DFT results

According to r2SCAN, TaRh2Zn in Fm-3m has a plasma frequency of 3.90 eV, a rms Fermi velocity of 3.54 ×10⁵ m/s and a resistivity times mean free path of 12.4 ×10⁻¹⁶ Ω m².
At the r2SCAN level, tetragonal Th-Cd-Pb compound ThCd2Pb in P4/mmm shows an energy of formation of -0.27 eV/atom.
At the r2SCAN + SOC level, SrGeF4 in P4/nmm shows a valence spin splitting of 0.00 meV, a valence spin splitting coefficient α of 0.00 eV Å, a conduction spin splitting of 0.00 meV and a conduction spin splitting coefficient α of 0.00 eV Å.
According to r2SCAN+U shifted to the HSE06 gap, tetragonal potassium nickel fluoride K2NiF5 in P4/mmm has a refractive index at long wavelengths of 1.49, an electronic permittivity of 2.22, a refractive index at 589 nm of 1.51, a birefringence at long wavelengths of 0.067, a birefringence at 589 nm of 0.075 and a Abbe number of 33.
According to r2SCAN, monoclinic Pd-Cu-Sn compound Pd4CuSn in C2/m has a colour CIELAB (L*) of 81, a colour CIELAB (a*) of 1, a colour CIELAB (b*) of 5 and a colour CIELAB (C*) of 5.
According to r2SCAN+rVV10, monoclinic potassium mercury tin bromide KHgSnBr5 in C2/c has an energy of formation of -0.97 eV/atom.
According to r2SCAN shifted to the HSE06 gap, cubic Ca4 N12 P6 S1 in I-43m has a refractive index at long wavelengths of 1.92, an electronic permittivity of 3.69, a refractive index at 589 nm of 1.95, a Abbe number of 39, an onset of direct absorption at 1 per μm of 6.02 eV and a calculated onset above band gap of 0.51 eV.
At the r2SCAN level, rhombohedral lead yttrium bismuth oxide Pb4Y3BiO14 in R-3m shows a nearest neighbours (Pb–O) of 2.15 Å, a nearest neighbours (Y–O) of 2.30 Å and a nearest neighbours (Bi–O) of 2.39 Å.
According to r2SCAN+U, monoclinic Gd3Fe4CmO12 in Pm has an electrons per atom (filled shells, Cm 6d) of 1.2, a band centre from the valence band top (filled shells, Cm 6d) of -3.24 eV, an electrons per atom (filled shells, Cm 5f) of 7.1, a band centre from the valence band top (filled shells, Cm 5f) of -0.75 eV, an electrons per atom (filled shells, O 2p) of 5.0 and a band centre from the valence band top (filled shells, O 2p) of -2.61 eV.
At the r2SCAN+rVV10 shifted to the HSE06 gap level, monoclinic C6H6ClN3O2 in Pc shows a refractive index at long wavelengths of 1.78, an electronic permittivity of 3.17, a refractive index at 589 nm of 1.83, a birefringence at long wavelengths of 0.453, a birefringence at 589 nm of 0.510 and a Abbe number of 22.
According to r2SCAN, tetragonal Ge1 N1 Rh1 Sr1 in P4/nmm has a width of hyperbolic range of 0.25 eV and a mean interband ε2 from 800 to 2500 nm of 19.
At the r2SCAN level, trigonal Pd-In-Al compound Pd2In2Al in P-3m1 shows an absorption of a small sphere in water (400 to 700 nm) of 16 μm²/μm³ and an absorption of a small sphere in water (700 to 1350 nm) of 7.5 μm²/μm³.